DFT results

formula & symmetry & theory & result \\
\hline
AlIn$_{2}$N$_{3}$ & P$\bar{3}$m1, no. 164 & PET-MAD-S 1.6 (machine-learned potential) & direction-averaged lattice contribution to the thermal conductivity at 300 K 5.823 W m⁻¹ K⁻¹; in-plane (⊥ c) lattice thermal conductivity at 300 K 5.575 W m⁻¹ K⁻¹; lattice thermal conductivity in the c direction at 300 K 6.319 W m⁻¹ K⁻¹; κ$_{l}$,avg (300 K, no isotope scattering) 5.826 W m⁻¹ K⁻¹ \\
ordered Sc$_{0.5}$In$_{0.5}$N & Pmmn, no. 59 & DD-RSH-CAM & computed band gap 2.80 eV \\